Relaxed structures from a DFT study of these cases:
- pentakis(dimethylamido)tantalum adsorbed on a full inhibitor layer of acetic acid (bound by AcOH → C2H3O2* + ½ H2; 5.2 per nm²) on bare cubic TaN(100), distorted
- the reaction [C2H3O2]* + Ta(NMe2)5 → NMe2* + [C2H3O2]Ta(NMe2)4* (Ta(NMe2)5 = pentakis(dimethylamido)tantalum) at a full inhibitor layer of acetic acid (bound by AcOH → C2H3O2* + ½ H2; 5.2 per nm²) on bare cubic TaN(100), distorted
- the reaction Ta(NMe2)5 → Ta(NMe2)4* + NMe2* (Ta(NMe2)5 = pentakis(dimethylamido)tantalum) at a full inhibitor layer of acetic acid (bound by AcOH → C2H3O2* + ½ H2; 5.2 per nm²) on bare cubic TaN(100), distorted
- pentakis(dimethylamido)tantalum adsorbed on a full inhibitor layer of acetic acid (bound by AcOH → C2H3O2* + ½ H2; 5.2 per nm²), less one molecule per cell, on bare cubic TaN(100), distorted
- the reaction Ta(NMe2)5 → Ta(NMe2)4* + NMe2* (Ta(NMe2)5 = pentakis(dimethylamido)tantalum) at a full inhibitor layer of acetic acid (bound by AcOH → C2H3O2* + ½ H2; 5.2 per nm²), less one molecule per cell, on bare cubic TaN(100), distorted
- the reaction [C2H3O2]* + Ta(NMe2)5 → NMe2* + [C2H3O2]Ta(NMe2)4* (Ta(NMe2)5 = pentakis(dimethylamido)tantalum) at a full inhibitor layer of acetic acid (bound by AcOH → C2H3O2* + ½ H2; 5.2 per nm²), less one molecule per cell, on bare cubic TaN(100), distorted

They can include metastable forms and reference structures, such as a clean host or a free molecule. Learned potentials proposed many of the starting structures, and made any amorphous part.

A slab (C26H54N53O16Ta49), relaxed in r2SCAN+rVV10 with the first 32 atoms held:
198
Lattice="12.4087 0 0 0 12.4087 0 0 0 27.5" pbc="T T F"
N 0 0 6
N 3.102 0 6
N 6.204 0 6
N 9.306 0 6
Ta 1.551 1.551 6
Ta 4.653 1.551 6
Ta 7.755 1.551 6
Ta 10.858 1.551 6
N 0 3.102 6
N 3.102 3.102 6
N 6.204 3.102 6
N 9.306 3.102 6
Ta 1.551 4.653 6
Ta 4.653 4.653 6
Ta 7.755 4.653 6
Ta 10.858 4.653 6
N 0 6.204 6
N 3.102 6.204 6
N 6.204 6.204 6
N 9.306 6.204 6
Ta 1.551 7.755 6
Ta 4.653 7.755 6
Ta 7.755 7.755 6
Ta 10.858 7.755 6
N 0 9.306 6
N 3.102 9.306 6
N 6.204 9.306 6
N 9.306 9.306 6
Ta 1.551 10.858 6
Ta 4.653 10.858 6
Ta 7.755 10.858 6
Ta 10.858 10.858 6
Ta 2.933 0.003 8.132
Ta 9.144 0.001 8.129
N 4.663 1.369 8.074
N 10.866 1.379 8.079
N 1.545 1.735 8.077
N 7.75 1.727 8.077
Ta 3.273 3.101 8.132
Ta 9.472 3.105 8.128
N 1.547 4.475 8.08
N 7.749 4.479 8.079
N 4.658 4.835 8.077
N 10.865 4.831 8.081
Ta 2.932 6.206 8.131
Ta 9.143 6.205 8.129
N 4.661 7.574 8.077
N 10.864 7.583 8.081
N 1.546 7.938 8.079
N 7.751 7.931 8.079
Ta 3.274 9.306 8.131
Ta 9.472 9.31 8.128
N 1.547 10.679 8.077
N 7.749 10.683 8.078
N 4.659 11.04 8.077
N 10.867 11.036 8.077
Ta 0.154 0.003 8.275
Ta 6.356 0 8.285
Ta 6.052 3.104 8.271
Ta 12.261 3.106 8.287
Ta 0.151 6.207 8.279
Ta 6.355 6.205 8.286
Ta 6.053 9.307 8.274
Ta 12.261 9.308 8.285
N 3.145 0.002 10.303
N 9.353 0.003 10.3
Ta 1.493 1.475 10.296
Ta 7.696 1.46 10.295
Ta 4.714 1.635 10.289
Ta 10.926 1.643 10.296
N 3.064 3.107 10.305
N 9.264 3.104 10.297
Ta 4.717 4.572 10.293
Ta 10.92 4.565 10.3
Ta 1.488 4.742 10.299
Ta 7.692 4.747 10.297
N 3.143 6.207 10.301
N 9.351 6.208 10.301
Ta 1.488 7.678 10.296
Ta 7.692 7.664 10.299
Ta 4.715 7.842 10.293
Ta 10.925 7.851 10.301
N 3.064 9.311 10.302
N 9.264 9.309 10.297
Ta 4.719 10.779 10.293
Ta 10.921 10.774 10.294
Ta 1.492 10.945 10.295
Ta 7.694 10.95 10.297
N 6.082 0.003 10.515
N 12.29 0.003 10.505
N 0.127 3.107 10.522
N 6.33 3.102 10.498
N 6.078 6.207 10.517
N 12.284 6.208 10.513
N 0.126 9.313 10.52
N 6.33 9.308 10.503
O 1.606 1.132 12.391
O 7.802 1.131 12.395
O 4.629 1.969 12.386
O 10.792 1.967 12.389
O 4.634 4.227 12.39
O 10.784 4.224 12.398
O 1.621 5.085 12.394
O 7.801 5.076 12.397
O 1.621 7.342 12.391
O 7.802 7.332 12.397
O 4.606 8.184 12.391
O 10.783 8.195 12.396
O 4.609 10.441 12.388
O 10.786 10.452 12.385
O 1.605 11.283 12.392
O 7.802 11.284 12.396
C 1.673 0.003 12.965
C 7.855 0.003 12.97
C 4.604 3.096 12.963
C 10.692 3.093 12.963
C 1.731 6.214 12.96
C 7.861 6.204 12.972
C 4.537 9.313 12.962
C 10.681 9.327 12.959
C 1.9 0.006 14.447
C 10.379 3.078 14.427
C 2.094 6.212 14.412
C 4.294 9.318 14.439
C 10.35 9.343 14.418
C 8.042 0.005 14.457
H 9.294 2.97 14.522
C 4.492 3.103 14.456
H 3.184 6.123 14.459
C 8.07 6.204 14.456
H 9.265 9.464 14.497
H 2.981 0.04 14.61
H 9.15 6.199 14.632
H 3.21 9.352 14.586
H 9.119 0 14.652
H 3.447 3.308 14.706
H 1.458 0.892 14.899
H 7.617 0.905 14.896
H 4.773 2.139 14.874
H 10.853 2.227 14.914
H 5.099 3.905 14.874
H 10.675 4.014 14.895
H 7.647 5.308 14.906
H 1.659 5.353 14.921
H 1.802 7.144 14.892
H 7.654 7.105 14.904
H 4.674 8.405 14.896
H 10.631 8.405 14.887
H 4.729 10.202 14.901
H 10.824 10.19 14.911
H 1.511 11.504 14.899
H 7.609 11.519 14.9
H 11.433 5.94 15.652
H 1.836 2.966 16.173
H 12.233 7.389 16.264
H 0.346 3.899 16.385
H 4.651 6.41 16.459
C 11.549 6.586 16.538
H 1.552 9.22 16.494
H 3.694 4.925 16.573
H 10.559 7.025 16.742
C 1.085 3.296 16.907
H 3.006 8.323 16.97
C 4.274 5.64 17.153
H 0.592 2.384 17.279
H 10.769 4.191 17.363
C 2.141 8.86 17.355
H 5.158 5.124 17.56
N 12.043 5.867 17.687
H 3.503 2.93 17.849
H 11.981 9.108 17.815
H 2.491 9.756 17.89
N 1.698 4.044 17.982
C 11.065 4.902 18.149
N 3.468 6.211 18.205
N 1.348 8.005 18.209
H 4.708 7.926 18.413
H 10.149 5.412 18.482
Ta 1.474 5.994 18.538
C 2.752 3.246 18.588
C 0.166 8.723 18.658
H 2.334 2.331 19.032
H 11.453 4.322 18.988
C 4.258 7.119 19.012
H 11.929 8.08 19.257
H 0.454 9.59 19.271
H 3.264 3.805 19.373
H 5.085 6.582 19.501
H 3.651 7.585 19.789
H 0.819 3.791 20.51
N 1.221 5.855 20.5
H 1.57 7.891 20.896
C 0.894 4.628 21.204
C 1.348 6.966 21.427
H 12.346 4.723 21.736
H 1.663 4.387 21.951
H 0.419 7.111 21.995
H 2.153 6.782 22.153

A slab (C26H54N53O16Ta49), relaxed in r2SCAN+rVV10 with the first 32 atoms held:
198
Lattice="12.4087 0 0 0 12.4087 0 0 0 27.5" pbc="T T F"
N 0 0 6
N 3.102 0 6
N 6.204 0 6
N 9.306 0 6
Ta 1.551 1.551 6
Ta 4.653 1.551 6
Ta 7.755 1.551 6
Ta 10.858 1.551 6
N 0 3.102 6
N 3.102 3.102 6
N 6.204 3.102 6
N 9.306 3.102 6
Ta 1.551 4.653 6
Ta 4.653 4.653 6
Ta 7.755 4.653 6
Ta 10.858 4.653 6
N 0 6.204 6
N 3.102 6.204 6
N 6.204 6.204 6
N 9.306 6.204 6
Ta 1.551 7.755 6
Ta 4.653 7.755 6
Ta 7.755 7.755 6
Ta 10.858 7.755 6
N 0 9.306 6
N 3.102 9.306 6
N 6.204 9.306 6
N 9.306 9.306 6
Ta 1.551 10.858 6
Ta 4.653 10.858 6
Ta 7.755 10.858 6
Ta 10.858 10.858 6
Ta 2.931 0 8.131
Ta 9.137 0 8.131
N 4.656 1.373 8.077
N 10.862 1.373 8.078
N 1.543 1.73 8.078
N 7.747 1.729 8.078
Ta 3.268 3.103 8.131
Ta 9.471 3.103 8.13
N 1.543 4.474 8.076
N 7.747 4.476 8.079
N 4.657 4.833 8.078
N 10.861 4.832 8.077
Ta 2.931 6.204 8.132
Ta 9.137 6.205 8.131
N 4.655 7.577 8.078
N 10.861 7.578 8.078
N 1.544 7.934 8.078
N 7.747 7.933 8.078
Ta 3.268 9.307 8.131
Ta 9.471 9.307 8.131
N 1.542 10.679 8.078
N 7.747 10.68 8.077
N 4.657 11.037 8.076
N 10.862 11.036 8.077
Ta 0.149 0 8.28
Ta 6.352 0 8.279
Ta 6.05 3.103 8.278
Ta 12.256 3.102 8.279
Ta 0.149 6.204 8.278
Ta 6.352 6.205 8.281
Ta 6.05 9.306 8.277
Ta 12.255 9.307 8.28
N 3.14 0.001 10.302
N 9.344 0.001 10.302
Ta 1.483 1.465 10.297
Ta 7.688 1.463 10.297
Ta 4.71 1.639 10.294
Ta 10.916 1.637 10.295
N 3.055 3.102 10.302
N 9.259 3.102 10.299
Ta 4.709 4.568 10.295
Ta 10.915 4.565 10.294
Ta 1.485 4.738 10.293
Ta 7.686 4.744 10.298
N 3.139 6.206 10.303
N 9.343 6.205 10.302
Ta 1.483 7.668 10.297
Ta 7.687 7.668 10.297
Ta 4.71 7.844 10.296
Ta 10.914 7.844 10.296
N 3.055 9.307 10.301
N 9.259 9.307 10.302
Ta 4.71 10.775 10.292
Ta 10.914 10.771 10.294
Ta 1.485 10.944 10.296
Ta 7.688 10.946 10.295
N 6.075 0.001 10.511
N 12.28 0 10.511
N 0.117 3.102 10.511
N 6.324 3.103 10.508
N 6.073 6.206 10.513
N 12.278 6.203 10.507
N 0.118 9.307 10.511
N 6.322 9.308 10.508
O 1.598 1.127 12.395
O 7.804 1.127 12.396
O 4.607 1.973 12.392
O 10.789 1.972 12.39
O 4.605 4.23 12.39
O 10.786 4.229 12.39
O 1.584 5.071 12.389
O 7.803 5.08 12.398
O 1.579 7.328 12.393
O 7.803 7.337 12.392
O 4.594 8.188 12.393
O 10.807 8.182 12.395
O 4.596 10.445 12.387
O 10.806 10.439 12.392
O 1.599 11.28 12.395
O 7.804 11.279 12.392
C 1.666 -0.001 12.969
C 4.558 3.102 12.965
C 10.695 3.101 12.959
C 1.621 6.197 12.967
C 7.876 6.209 12.968
C 4.522 9.318 12.961
C 10.753 9.312 12.967
C 7.874 12.406 12.967
C 10.396 3.097 14.427
C 8.126 6.222 14.445
C 4.267 9.326 14.437
C 8.112 12.401 14.446
C 1.896 0.001 14.45
H 9.317 2.957 14.534
C 4.384 3.109 14.453
C 1.758 6.206 14.458
C 10.564 9.314 14.454
H 2.978 0.029 14.61
H 9.195 0.018 14.6
H 9.205 6.337 14.588
H 3.182 9.339 14.573
H 3.311 3.186 14.657
H 2.759 6.57 14.703
H 9.488 9.296 14.652
H 1.46 0.889 14.905
H 7.679 0.878 14.908
H 4.755 2.185 14.892
H 10.9 2.268 14.921
H 4.875 3.979 14.887
H 10.672 4.049 14.875
H 1.624 5.209 14.867
H 7.811 5.286 14.903
H 1.038 6.902 14.893
H 7.631 7.074 14.909
H 4.662 8.424 14.901
H 11.007 8.422 14.893
H 4.682 10.22 14.898
H 10.982 10.218 14.894
H 1.503 11.502 14.904
H 7.72 11.491 14.896
H 1.371 3.242 15.954
H 1.16 8.985 16.079
H 12.37 4.166 16.486
H 4.524 6.584 16.544
H 3.648 5.047 16.641
H 10.479 5.599 16.564
H 2.615 8.126 16.605
H 11.358 7.135 16.68
C 0.769 3.526 16.833
C 1.772 8.717 16.957
H 0.333 2.593 17.224
C 4.167 5.799 17.231
C 10.835 6.375 17.258
H 2.157 9.662 17.372
H 3.248 2.95 17.451
H 11.696 9.201 17.616
H 5.064 5.342 17.676
H 9.936 6.831 17.702
N 1.568 4.195 17.836
N 1.002 7.987 17.94
H 10.711 3.942 18.233
N 3.29 6.343 18.241
C 2.623 3.306 18.285
N 11.708 5.816 18.263
H 4.3 8.211 18.268
C 12.338 8.831 18.431
Ta 1.298 6.074 18.58
H 2.196 2.413 18.766
C 11.041 4.716 18.94
H 0.339 9.716 18.94
H 3.277 3.8 19.003
C 3.963 7.419 18.952
H 11.703 8.295 19.136
H 10.145 5.073 19.47
H 4.854 7.041 19.473
H 11.703 4.246 19.669
H 3.302 7.873 19.692
N 1.312 6.024 20.563
H 3.266 5.268 20.737
H 11.771 6.769 20.803
C 2.425 5.552 21.367
C 0.217 6.469 21.406
H 2.134 4.681 21.971
H 0.519 7.321 22.029
H 12.301 5.665 22.082
H 2.767 6.333 22.06

A slab (C24H51N53O14Ta49), relaxed in r2SCAN+rVV10 with the first 32 atoms held:
191
Lattice="12.4087 0 0 0 12.4087 0 0 0 27.5" pbc="T T F"
N 0 0 6
N 3.102 0 6
N 6.204 0 6
N 9.306 0 6
Ta 1.551 1.551 6
Ta 4.653 1.551 6
Ta 7.755 1.551 6
Ta 10.858 1.551 6
N 0 3.102 6
N 3.102 3.102 6
N 6.204 3.102 6
N 9.306 3.102 6
Ta 1.551 4.653 6
Ta 4.653 4.653 6
Ta 7.755 4.653 6
Ta 10.858 4.653 6
N 0 6.204 6
N 3.102 6.204 6
N 6.204 6.204 6
N 9.306 6.204 6
Ta 1.551 7.755 6
Ta 4.653 7.755 6
Ta 7.755 7.755 6
Ta 10.858 7.755 6
N 0 9.306 6
N 3.102 9.306 6
N 6.204 9.306 6
N 9.306 9.306 6
Ta 1.551 10.858 6
Ta 4.653 10.858 6
Ta 7.755 10.858 6
Ta 10.858 10.858 6
Ta 9.142 0.004 8.131
N 4.65 1.367 8.09
N 10.866 1.373 8.093
N 1.561 1.733 8.103
N 7.742 1.722 8.077
Ta 3.288 3.113 8.129
Ta 9.466 3.093 8.129
N 1.545 4.464 8.073
N 7.755 4.475 8.076
N 4.668 4.841 8.064
N 10.857 4.821 8.078
Ta 2.93 6.196 8.136
Ta 9.141 6.209 8.13
N 4.663 7.567 8.064
N 10.861 7.578 8.078
N 1.552 7.932 8.079
N 7.748 7.935 8.071
Ta 3.287 9.295 8.131
Ta 9.466 9.307 8.129
N 1.551 10.662 8.098
N 7.748 10.689 8.084
N 4.658 11.039 8.091
N 10.862 11.027 8.089
Ta 2.944 12.398 8.146
Ta 6.346 0 8.302
Ta 6.055 3.1 8.268
Ta 12.253 3.11 8.286
Ta 0.152 6.199 8.259
Ta 6.363 6.204 8.272
Ta 6.055 9.307 8.27
Ta 12.253 9.286 8.286
Ta 0.13 12.404 8.262
Ta 1.491 1.496 10.186
Ta 1.503 10.901 10.183
Ta 7.705 1.444 10.3
Ta 10.933 1.633 10.311
Ta 4.718 1.654 10.315
N 3.058 3.098 10.318
N 9.266 3.088 10.3
Ta 10.924 4.534 10.303
Ta 4.708 4.587 10.274
Ta 1.495 4.717 10.285
Ta 7.685 4.744 10.293
N 3.133 6.207 10.301
N 9.356 6.193 10.295
Ta 1.483 7.683 10.293
Ta 7.7 7.659 10.289
Ta 4.708 7.843 10.28
Ta 10.923 7.844 10.297
N 3.056 9.304 10.323
N 9.263 9.31 10.297
Ta 10.927 10.748 10.31
Ta 4.71 10.775 10.315
Ta 7.687 10.96 10.307
N 9.37 12.399 10.31
N 3.08 0.002 10.405
N 6.064 0.006 10.532
N 0.136 3.086 10.548
N 6.329 3.099 10.488
N 6.08 6.212 10.491
N 12.291 6.192 10.483
N 0.131 9.309 10.548
N 6.328 9.313 10.49
N 12.375 12.395 10.577
O 7.813 1.133 12.397
O 4.662 2.048 12.423
O 10.81 1.971 12.422
O 10.817 4.225 12.403
O 4.651 4.303 12.362
O 1.601 5.063 12.384
O 7.79 5.076 12.389
O 1.588 7.322 12.391
O 7.803 7.332 12.386
O 4.662 8.139 12.377
O 10.805 8.139 12.389
O 4.659 10.394 12.423
O 10.786 10.394 12.42
O 7.798 11.285 12.405
H 2.303 11.118 12.802
H 2.405 1.187 12.87
C 7.88 0.006 12.974
H 0.609 1.188 13.009
C 10.781 3.106 12.993
C 4.691 3.192 12.971
C 1.66 6.191 12.96
C 7.861 6.205 12.963
C 4.711 9.252 12.978
C 10.749 9.256 12.983
H 0.517 11.13 13.042
C 1.489 11.149 13.549
C 1.554 1.148 13.568
H 1.581 10.238 14.144
H 1.606 2.044 14.19
C 8.156 0.009 14.443
C 1.866 6.197 14.443
C 8.085 6.204 14.444
N 1.616 12.343 14.37
C 10.688 3.11 14.489
C 4.814 3.248 14.46
C 4.861 9.22 14.468
C 10.618 9.237 14.474
H 9.165 6.148 14.607
H 2.879 6.557 14.638
H 9.24 12.34 14.554
H 5.866 3.078 14.707
H 9.621 9.602 14.736
H 5.811 9.696 14.723
H 9.717 2.701 14.778
H 4.521 4.228 14.831
H 4.856 8.194 14.829
H 4.38 12.111 14.753
H 7.826 0.938 14.903
H 4.23 2.456 14.926
H 11.455 2.458 14.913
H 10.792 4.119 14.879
H 1.749 5.199 14.856
H 7.626 5.33 14.902
H 1.173 6.896 14.913
H 7.716 7.125 14.891
H 10.748 8.229 14.859
H 4.072 9.804 14.947
H 11.345 9.918 14.921
H 7.699 11.558 14.93
H 11.403 0.108 15.257
H 5.535 0.816 15.486
C 4.768 0.065 15.707
H 2.465 2.882 15.941
H 0.966 9.387 16.062
H 2.532 8.559 16.185
H 5.278 11.64 16.214
H 10.371 11.473 16.252
C 11.197 12.196 16.282
Ta 1.804 12.323 16.326
H 0.94 3.647 16.431
N 3.713 0.634 16.53
C 1.845 9.25 16.69
H 10.835 0.662 16.845
C 1.75 2.976 16.754
N 2.512 10.516 16.949
N 12.374 11.595 16.881
N 1.201 1.687 17.132
H 4.85 2.243 17.295
H 4.309 9.543 17.488
C 4.288 1.361 17.64
H 2.26 3.475 17.593
H 1.522 8.755 17.619
H 11.401 9.955 17.793
C 3.594 10.28 17.885
H 11.959 2.601 18.082
C 12.003 10.84 18.056
H 4.131 11.198 18.107
H 5.003 0.744 18.208
H 3.513 1.695 18.33
C 0.348 1.873 18.29
H 12.3 0.937 18.598
H 0.478 10.505 18.599
H 11.388 11.435 18.75
H 3.215 9.868 18.833
H 0.92 2.271 19.143

A slab (C24H51N53O14Ta49), relaxed in r2SCAN+rVV10 with the first 32 atoms held:
191
Lattice="12.4087 0 0 0 12.4087 0 0 0 27.5" pbc="T T F"
N 0 0 6
N 3.102 0 6
N 6.204 0 6
N 9.306 0 6
Ta 1.551 1.551 6
Ta 4.653 1.551 6
Ta 7.755 1.551 6
Ta 10.858 1.551 6
N 0 3.102 6
N 3.102 3.102 6
N 6.204 3.102 6
N 9.306 3.102 6
Ta 1.551 4.653 6
Ta 4.653 4.653 6
Ta 7.755 4.653 6
Ta 10.858 4.653 6
N 0 6.204 6
N 3.102 6.204 6
N 6.204 6.204 6
N 9.306 6.204 6
Ta 1.551 7.755 6
Ta 4.653 7.755 6
Ta 7.755 7.755 6
Ta 10.858 7.755 6
N 0 9.306 6
N 3.102 9.306 6
N 6.204 9.306 6
N 9.306 9.306 6
Ta 1.551 10.858 6
Ta 4.653 10.858 6
Ta 7.755 10.858 6
Ta 10.858 10.858 6
N 4.653 1.36 8.093
N 10.866 1.363 8.092
N 1.565 1.725 8.099
N 7.75 1.717 8.076
Ta 3.292 3.105 8.128
Ta 9.476 3.088 8.13
N 1.551 4.459 8.076
N 7.759 4.463 8.075
N 4.672 4.83 8.062
N 10.862 4.818 8.078
Ta 2.936 6.191 8.136
Ta 9.141 6.198 8.132
N 4.669 7.559 8.066
N 10.865 7.567 8.077
N 1.555 7.923 8.077
N 7.755 7.929 8.072
Ta 3.291 9.284 8.129
Ta 9.476 9.297 8.13
N 1.558 10.656 8.102
N 7.753 10.674 8.081
N 4.658 11.027 8.091
N 10.863 11.022 8.09
Ta 2.947 12.392 8.144
Ta 9.138 12.401 8.134
Ta 6.061 3.091 8.271
Ta 12.258 3.103 8.277
Ta 0.155 6.192 8.264
Ta 6.369 6.195 8.264
Ta 6.061 9.297 8.276
Ta 12.257 9.28 8.277
Ta 0.13 12.396 8.263
Ta 6.35 12.399 8.29
Ta 1.504 1.471 10.183
Ta 1.503 10.885 10.186
Ta 7.707 1.435 10.298
Ta 4.732 1.633 10.316
Ta 10.94 1.616 10.308
N 3.064 3.076 10.316
N 9.277 3.073 10.301
Ta 10.935 4.527 10.301
Ta 4.714 4.559 10.274
Ta 1.495 4.698 10.287
Ta 7.698 4.726 10.29
N 3.144 6.185 10.299
N 9.361 6.182 10.294
Ta 1.495 7.657 10.293
Ta 7.702 7.65 10.288
Ta 4.722 7.821 10.282
Ta 10.93 7.831 10.294
N 3.063 9.284 10.32
N 9.275 9.296 10.299
Ta 4.72 10.743 10.316
Ta 10.94 10.741 10.308
Ta 7.702 10.943 10.303
N 9.375 12.387 10.309
N 3.089 12.389 10.399
N 0.144 3.065 10.541
N 6.339 3.084 10.493
N 6.091 6.187 10.483
N 12.297 6.179 10.492
N 0.141 9.286 10.542
N 6.34 9.296 10.498
N 6.074 12.391 10.524
N 12.383 12.383 10.585
O 7.814 1.117 12.394
O 4.672 2.023 12.424
O 10.818 1.957 12.419
O 10.829 4.212 12.401
O 4.657 4.277 12.363
O 1.609 5.042 12.386
O 7.801 5.059 12.386
O 1.604 7.3 12.392
O 7.806 7.316 12.384
O 4.671 8.112 12.379
O 10.814 8.126 12.388
O 4.666 10.366 12.425
O 10.802 10.382 12.418
O 7.808 11.269 12.4
H 2.315 11.109 12.804
H 2.409 1.174 12.868
H 0.614 1.179 13.017
C 10.789 3.092 12.99
C 4.701 3.168 12.972
C 1.671 6.169 12.962
C 7.868 6.188 12.96
C 4.718 9.225 12.981
C 10.762 9.244 12.982
H 0.529 11.117 13.042
C 7.887 12.399 12.97
C 1.501 11.137 13.55
C 1.561 1.136 13.571
H 1.594 10.226 14.144
H 1.619 2.032 14.193
C 1.873 6.176 14.446
C 8.092 6.189 14.441
N 1.626 12.331 14.371
C 8.163 12.401 14.439
C 10.693 3.096 14.486
C 4.827 3.224 14.46
C 4.863 9.192 14.471
C 10.631 9.225 14.473
H 9.247 12.321 14.549
H 9.173 6.179 14.603
H 2.888 6.531 14.645
H 5.881 3.055 14.706
H 9.629 9.577 14.734
H 5.815 9.663 14.729
H 9.734 2.66 14.776
H 4.535 4.204 14.832
H 4.851 8.167 14.833
H 4.389 12.09 14.756
H 7.834 0.92 14.9
H 4.246 2.431 14.929
H 11.477 2.465 14.911
H 10.77 4.108 14.875
H 1.749 5.179 14.86
H 7.669 5.295 14.896
H 1.182 6.88 14.912
H 7.685 7.092 14.892
H 10.774 8.219 14.859
H 4.076 9.78 14.947
H 11.348 9.915 14.919
H 7.705 11.541 14.925
H 11.413 0.106 15.256
H 5.546 0.792 15.491
C 4.777 0.042 15.711
H 2.483 2.865 15.946
H 0.96 9.376 16.058
H 2.522 8.541 16.179
H 10.377 11.471 16.247
H 5.285 11.615 16.217
C 11.205 12.191 16.28
Ta 1.811 12.308 16.327
H 0.962 3.637 16.441
N 3.723 0.612 16.534
C 1.838 9.235 16.686
H 10.843 0.657 16.844
C 1.769 2.96 16.761
N 2.512 10.496 16.947
N 12.379 11.586 16.88
N 1.214 1.673 17.135
H 4.864 2.215 17.304
H 4.302 9.51 17.484
C 4.299 1.333 17.646
H 2.283 3.453 17.6
H 1.514 8.739 17.613
H 11.399 9.948 17.789
C 3.593 10.252 17.882
H 11.973 2.593 18.082
C 12.003 10.831 18.054
H 4.137 11.166 18.104
H 5.011 0.713 18.214
H 3.524 1.668 18.337
C 0.36 1.861 18.291
H 12.308 0.927 18.598
H 0.476 10.493 18.598
H 11.389 11.427 18.748
H 3.212 9.843 18.831
H 0.931 2.256 19.146
